{"formula": "Ca1 In2 Pd4", "case": "film, in (100) orientation,, around 12 Å in thickness, indices relative to the ordered structure's axes, outermost Ca exchanged for Mg", "xc": "DFT-HSE06", "calculated bandgap [eV]": 0.00}
{"formula": "Cd1 K2 Si1 Te4", "sg": "I-42m", "case": "(100) face, d_slab = 8.5 Å", "xc": "DFT-HSE06", "calculated bandgap [eV]": 2.50}
{"formula": "tetragonal tungstic oxide", "sg": "P4/ncc", "case": "(101) face, d_slab = 11.0 Å", "xc": "DFT-PBEsol", "calculated bandgap [eV]": 0.00, "expt.": "WO3 (P21/c): band gap = 2.6 eV (n-type)"}
{"formula": "Ge2 Ru3 V1", "sg": "P4/mmm", "case": "(101) face, d_slab = 8.5 Å", "xc": "DFT-r2SCAN", "calculated bandgap [eV]": 0.00}
{"formula": "HfZrVTe6", "sg": "R3", "xc": "HSE06+D3(BJ)", "calculated bandgap [eV]": 0.00}
{"formula": "Al2O3 (aluminium oxide)", "sg": "C2/c", "case": "(010) face, d_slab = 11.5 Å", "xc": "DFT-r2SCAN", "calculated bandgap [eV]": 4.25, "expt.": "bulk Al2O3 (sapphire, R-3c): band gap = 9.0 eV"}
{"formula": "Ga1 Ni2 Ti1", "sg": "P4/mmm", "xc": "DFT-HSE06", "calculated bandgap [eV]": 0.00}
{"formula": "O6 Pb1 Ra2 Te1", "sg": "Fm-3m", "case": "(110) face, d_slab = 6.2 Å", "xc": "DFT-HSE06", "calculated bandgap [eV]": 3.76}